DFT results

Calculations on the (101) surface of Cu2GaAlS4 (I-4) (ending in Cu over S, Cu, S and Ga and, on the other side, ending in S over Al, S and Ga) with r²SCAN yield a mean surface energy γ of 0.64 J m⁻² and a mean tensile surface stress τ (in-plane average) of -0.2 N/m.
Calculations on a (112̄0) slab of La₁₀Si₈O₃ (No. 191) (outermost layer half a plane of Si, subsurface 2 La and, on the other side, outermost layer half a plane of Si, subsurface La₄Si₂O) with r²SCAN yield a mean surface energy γ of 1.01 J m⁻² and a mean tensile surface stress τ (in-plane average) of 1.2 N/m.
With r²SCAN, we obtain for a (111) slab of Heusler alloy Ru₂TiGe (outermost layer half a plane of Ru, subsurface Ti and, on the other side, outermost layer half a plane of Ru, subsurface Ge) a mean surface energy γ of 2.95 J m⁻² and a mean tensile surface stress τ (in-plane average) of 2.3 N/m.
With r²SCAN, we obtain for a (110) slab of A15 Mo₃Ge (outermost layer Ge, subsurface Mo and, on the other side, outermost layer Mo, subsurface Mo and Mo) a mean surface energy γ of 2.62 J m⁻² and a mean tensile surface stress τ (in-plane average) of 3.3 N/m.
With r²SCAN, we obtain for a (100) slab of TiNb₃B₄ (No. 25) (outermost layer Nb₂B₂, subsurface TiNbB₂ and, on the other side, outermost layer TiNbB₂, subsurface Nb₂B₂) a mean surface energy γ of 3.26 J m⁻² and a mean tensile surface stress τ (in-plane average) of 3.6 N/m.
Calculations on the (001) surface of Ba2YCu2CoO7 (Pmmm) (ending in Cu over 2 O and, on the other side, ending in Ba over O) with r²SCAN yield a mean surface energy γ of 0.93 J m⁻² and a mean tensile surface stress τ (in-plane average) of 1.1 N/m.
Calculations on the (101) surface of Sc4TiN5 (I4/mmm) (ending in half a plane of Sc over N, Sc, N, Sc, N and Sc and, on the other side, ending in half a plane of Sc over N and Ti) with r²SCAN yield a mean surface energy γ of 2.96 J m⁻² and a mean tensile surface stress τ (in-plane average) of -0.5 N/m.
Calculations on a (101̄1) slab of ordered Ba₀.₅Sr₀.₅As (No. 189) (outermost layer half a plane of Sr, subsurface BaAs) with r²SCAN+rVV10 yield a mean surface energy γ of 0.77 J m⁻², an energy of filled surface states above the top of the valence band of 0.40 eV and a mean tensile surface stress τ (in-plane average) of 0.4 N/m.
With r²SCAN+rVV10, we obtain for the (101) surface of In2SbP (I-42d) (ending in half a plane of Sb over In) a mean surface energy γ of 0.79 J m⁻² and a mean tensile surface stress τ (in-plane average) of 1.2 N/m.
With r²SCAN, we obtain for a (11̄3) slab of Nb₃S₅ (No. 1) (outermost layer 3 S (out of 5 S), subsurface 5 Nb and, on the other side, outermost layer 2 S (out of 5 S), subsurface NbS₅) a mean surface energy γ of 1.13 J m⁻² and a mean tensile surface stress τ (in-plane average) of 0.6 N/m.
Calculations on a (101̄1) slab of Y₈P₃Te₄S (No. 166) (outermost layer 2 Y, subsurface P₂Te₂ and, on the other side, outermost layer 2 Y, subsurface PTe₂S) with r²SCAN+rVV10 yield a mean surface energy γ of 1.50 J m⁻² and a mean tensile surface stress τ (in-plane average) of 0.5 N/m.
With r²SCAN, we obtain for a (101̄1) slab of Sc₈CO₃N₃ (No. 166) (outermost layer half a plane of O₂N, subsurface 4 Sc) a mean surface energy γ of 2.21 J m⁻² and a mean tensile surface stress τ (in-plane average) of -1.3 N/m.
Calculations on a (011) slab of Cu₂SnTe₃ (No. 44) (outermost layer half a plane of Cu, subsurface Te) with r²SCAN+rVV10 yield a mean surface energy γ of 0.52 J m⁻² and a mean tensile surface stress τ (in-plane average) of 0.0 N/m.
With r²SCAN, we obtain for a (101) slab of PrNi₂Ge₂ (No. 139) (outermost layer Pr, subsurface Ni and, on the other side, outermost layer Ni, subsurface Ge) a mean surface energy γ of 1.54 J m⁻² and a mean tensile surface stress τ (in-plane average) of 0.8 N/m.
Calculations on a (011) slab of MgSn₂F₆ (No. 14) (outermost layer F, subsurface Sn and, on the other side, outermost layer F, subsurface F and Sn) with r²SCAN yield a mean surface energy γ of 0.35 J m⁻², an energy of filled surface states above the top of the valence band of 0.23 eV and a mean tensile surface stress τ (in-plane average) of 0.1 N/m.
Calculations on a (101̄0) slab of LaFeN₂ (No. 152) (outermost layer N, subsurface La and, on the other side, outermost layer N, subsurface LaFe) with r²SCAN yield a mean surface energy γ of 1.40 J m⁻², an energy of filled surface states above the top of the valence band of 0.38 eV, an empty surface state depth below EC of 0.46 eV and a mean tensile surface stress τ (in-plane average) of -0.5 N/m.
Calculations on the (001) surface of Pt2CuAl (P4/mmm) (ending in CuAl over 2 Pt and, on the other side, ending in 2 Pt over CuAl) with r²SCAN yield a mean surface energy γ of 2.25 J m⁻² and a mean tensile surface stress τ (in-plane average) of 1.9 N/m.
Calculations on a (001) slab of SrIrPtSn₂ (No. 129) (outermost layer half a plane of Sr, subsurface Sn and, on the other side, outermost layer half a plane of Sr, subsurface Ir) with r²SCAN yield a mean surface energy γ of 1.11 J m⁻² and a mean tensile surface stress τ (in-plane average) of 0.9 N/m.
With r²SCAN, we obtain for a (110) slab of V₃Sn (No. 223) (outermost layer half a plane of V, subsurface V and, on the other side, outermost layer half a plane of V, subsurface 2 Sn) a mean surface energy γ of 2.12 J m⁻² and a mean tensile surface stress τ (in-plane average) of 1.2 N/m.
Calculations on the (100) surface of CsCoCl3·2H2O (Pcca) (ending in CsCl over H and, on the other side, ending in H over Cl) with r²SCAN+U yield a mean surface energy γ of 0.24 J m⁻² and a mean tensile surface stress τ (in-plane average) of 0.3 N/m.
With r²SCAN+rVV10, we obtain for the (107) surface of BaSr3Bi2O (I4mm) (ending in Bi over Ba, Sr, O (out of SrO) and Sr and, on the other side, ending in Bi over Sr (out of SrO) and Sr) a mean surface energy γ of 0.78 J m⁻² and a mean tensile surface stress τ (in-plane average) of 0.3 N/m.
With r²SCAN, we obtain for a (001) slab of CrCoP (No. 62) (outermost layer Cr, subsurface P and, on the other side, outermost layer Cr, subsurface P, Co, Co and P) a mean surface energy γ of 1.98 J m⁻² and a mean tensile surface stress τ (in-plane average) of 0.4 N/m.
With r²SCAN, we obtain for a (010) slab of MnIr₃Al₄ (No. 47) (outermost layer Ir₂Al₂, subsurface MnIrAl₂ and, on the other side, outermost layer MnIrAl₂, subsurface Ir₂Al₂) a mean surface energy γ of 1.67 J m⁻² and a mean tensile surface stress τ (in-plane average) of 3.4 N/m.
Calculations on a (001) slab of Mg₅In₆Sn (No. 71) (outermost layer Mg, subsurface MgIn₂ and, on the other side, outermost layer MgIn₂Sn, subsurface Mg) with r²SCAN yield a mean surface energy γ of 0.56 J m⁻² and a mean tensile surface stress τ (in-plane average) of 1.6 N/m.